Computed values

compound; case; method; remark; adsorption energy of the reactant before it reacts (negative values mean binding) [eV]; E(separated products) − E(separated reactants) [eV]; ΔE_rxn from the separated reactants to the adsorbed products, prior to desorption [eV]
Cl-covered Si(001)-2×1, strained by −3.0% in its plane; "reaction GeH4(g) + Cl* → H* + GeH3Cl(g) (exchange with a surface group; the two bonds swap partners) at a surface Si atom, 2.22 nm² cell"; r²SCAN+rVV10; not checked against measurements; -0.14; 0.22; 0.47